Crystal  Symmetry  Theory  D(EF) [per eV per atom]
NiAl3  Pnma  r2SCAN  0.26
Ac2Fe2Ge2C  C2/m  r2SCAN  0.12
TiMn5Rh6  Cmmm  r2SCAN  0.55
ThTc4Ge2  Cmmm  r2SCAN  0.52